Computed values

| Crystal | Symmetry | Case | Method | Remark | Result |
|---|---|---|---|---|---|
| Y3Si2 | P4/mbm, no. 127 | neutral interstitial He, 30-atom cell, Y-rich | LDA | doubtful: it includes the strain energy of another functional's geometry | E_form 1.36 eV |
| Ge6Sn3SiC6 | Pm | - | r2SCAN | - | E_form 0.57 eV atom⁻¹ |
| Co5NiAl6 (100) surface | P2/m, no. 10 | 18.0 Å film | optB88-vdW | - | work function φ 4.76 eV |
| Cu4ZnAl3 | Pmma, no. 51 | neutral Zn vacancy, 32-atom cell | PBEsol | - | average DOS within approximately ±0.4 eV of the Fermi level 0.237 states/eV per atom |
| MgLa2YN | P4/mmm, no. 123 | neutral Mg vacancy, 30-atom cell | TM | - | average DOS within approximately ±0.4 eV of the Fermi level 0.924 states/eV per atom |
| Ba2TiSnO6 | Pmm2 | H substituting for O (site 2 of 5), 8.33% H | PBEsol | - | unit cell dimension a 4.080 Å; lattice constant b 8.151 Å; lattice parameter c 4.090 Å; average nearest-neighbor distance at the 2-coordinate dopant site 2.132 Å; relative variation of the volume per atom 1.768 % |
| MgTl2SiTe4 | I-42m, no. 121 | - | PBEsol | - | E_form -0.36 eV atom⁻¹ |
| Ti8C5 | R-3m | Ir substituting for Ti (3-fold site), 1 in 16 | LDA | - | average DOS within approximately ±0.4 eV of the Fermi level 0.519 states/eV per atom |
| ZrTi2VN4 | F222, no. 22 | neutral vanadium vacancy, 32-atom cell | r2SCAN | - | average DOS within approximately ±0.4 eV of the Fermi level 0.361 states/eV per atom; spin polarization P close to the Fermi level -3.68 %; net spin magnetisation per cell 1.464 μ_B; largest atomic spin magnetic moment 1.711 μ_B |
| GdCu2Ge2 | I4/mmm | (100) surface, 8.1 Å film | PBEsol | - | specific surface energy 1.60 J/m2 |
| K5Rb3Th2Se8 | P1 | - | PBEsol | - | mixing energy relative to K4ThSe4 and Rb4ThSe4 in the C2/m structure 3.246 meV atom⁻¹ |
| ZrSSe | Pmn21, no. 31 | Te replacing S (site 2 of 2), 25% Te | r²SCAN+D3(BJ) | - | unit cell dimension a 3.772 Å; lattice constant b 6.517 Å; lattice parameter c 12.55 Å; average nearest-neighbor distance at the 3-coordinate dopant site 2.895 Å; relative variation of the volume per atom 4.648 % |